Calculated properties

We ran r²SCAN+rVV10 on the reaction Sb(CH3)3(g) → Sb(CH3)2* + CH3* (dissociative adsorption; Sb(CH3)2 goes to the P atom and CH3 to the In atom) at two top atoms that face each other across a trough (bare In and bare P) on pristine InP(110) (1.47 nm² cell) and found that its new Sb-P bond length in the product is 2.55 Å and its new C-In bond length in the product is 2.18 Å.